First-principles data

r2SCAN + harmonic transition-state theory run on Pd₂Si (P6̄2m), Fᵢ diffusion, in the fastest direction, along [001] (remark: not checked against measurements) finished: log₁₀ D (D in m²/s) at 100 °C = -24.7, log₁₀ D (D in m²/s) at 400 °C = -16.5, log₁₀ D (D in m²/s) at 800 °C = -12.7, activation energy for diffusion from the Arrhenius slope at 400 °C = 1.36 eV, base-10 logarithm of the Arrhenius prefactor for diffusion in m²/s at 400 °C = -6.3